DFT results

At the r²SCAN level, tetragonal YFe$_2$GeSi (space group I4mm) shows an EFG V$_{zz}$ (Y) of -1.10 ×10²¹ V/m², a quadrupole asymmetry parameter for yttrium of 0.00, an EFG V$_{zz}$ (Fe) of 0.93 ×10²¹ V/m², a quadrupole asymmetry parameter for iron of 0.51, an EFG V$_{zz}$ (Ge) of 4.21 ×10²¹ V/m² and a quadrupole asymmetry parameter for germanium of 0.00.
According to r2SCAN+U, monoclinic Sr2CeCrO6 (space group P21/c, no. 14) has a mean Bader atomic volume of strontium of 16.4 Å3, a mean Bader atomic volume of cerium of 14.9 Å3, a mean Bader atomic volume of chromium of 6.8 Å3 and a mean Bader atomic volume of oxygen of 13.5 Å3.
At the r²SCAN level, tetragonal Sr$_2$CaSiO (space group P4/mmm) shows an Im ε$_{inter}$ at ħω = 3 eV of 11 and an Im ε$_{inter}$ at ħω = 5 eV of 3.7.
At the r²SCAN level, orthorhombic La$_3$NiSi$_3$ (space group Imm2) shows an elastic tensor component C$_{44}$ of 32.4 GPa, an elastic tensor component C$_{55}$ of 21.9 GPa and an elastic tensor component C$_{66}$ of 51.6 GPa.